{"formula": "ThGeO₄", "sg": "I4₁/amd", "xc": "r2SCAN", "lattice thermal conductivity in its best direction at 600 K by the Boltzmann equation in r2SCAN [W/(m K)]": 5.98, "free path beyond which half of the heat is carried at 600 K by the Boltzmann equation in r2SCAN [nm]": 25.0, "mean lattice thermal conductivity with one isotope of each element at 600 K by the Boltzmann equation in r2SCAN [W/(m K)]": 5.49, "share of the heat-carrying phonons' scattering that is by four-phonon collisions at 600 K by the Boltzmann equation in r2SCAN [%]": 8}
{"formula": "AlVO4", "sg": "P-1", "case": "temperature: 600", "xc": "r2SCAN", "lattice thermal conductivity in its best direction at 600 K by the Boltzmann equation in r2SCAN [W/(m K)]": 4.49, "mean lattice thermal conductivity with one isotope of each element at 600 K by the Boltzmann equation in r2SCAN [W/(m K)]": 4.11, "share of the heat-carrying phonons' scattering that is by four-phonon collisions at 600 K by the Boltzmann equation in r2SCAN [%]": 13, "free path beyond which half of the heat is carried at 600 K by the Boltzmann equation in r2SCAN [nm]": 28.3}